First-principles data

| crystal | case | method | remark | log10 of the reaction probability per collision from the gas (300 °C, if the layer doesn't block it) |
|---|---|---|---|---|
| CH3OH* dissociating to CH3O* + H* on Ru(10-15) at 2.4 Me-amd/nm² | 1.69 nm² cell, Me-amd: N,N'-dimethylacetamidinate | harmonic transition-state theory on optB88-vdW//rev-vdW-DF2 | the same calculation in rev-vdW-DF2 missed its lab check on clean surfaces' barriers; any barrier to entering the layer is left out | -1.4 |
| step BH3* → BH2* + H* on hfac-precovered Ir(111) (1.9 hfac/nm²) | 1.61 nm² cell, hfac: hexafluoroacetylacetonate | harmonic transition-state theory on optB88-vdW//rev-vdW-DF2 | the same calculation in rev-vdW-DF2 missed its lab check on clean surfaces' barriers; any barrier to entering the layer is left out; no saddle was found on the path | 0.0 |
| cleavage of adsorbed RuF5 to adsorbed RuF4 plus adsorbed F on Ru/Si-terminated CsCl-type RuSi(110) precovered to 7.2 CH3 per nm² | supercell area of 0.97 nm² | harmonic transition-state theory on rev-vdW-DF2 | this method missed its lab check on clean surfaces' barriers; the saddle has no imaginary mode on a rigid slab; the surface itself rearranges; the layer rearranges into a higher form than its reference, and a lower one may exist; the saddle is mainly another motion than the bond's breaking; may be too fast, as any rise to the separated fragments isn't counted | 0.0 |
| Co(CO)4* → Co(CO)3* + CO* on I-precovered, Si-terminated CoSi2(111) (5.4 I/nm²) | supercell area of 1.12 nm² | harmonic transition-state theory on RPBE//rev-vdW-DF2 | the barrier may be too high, as the path starts above the reactants' lowest state; may be too fast, as any rise to the separated fragments isn't counted | -21.3 |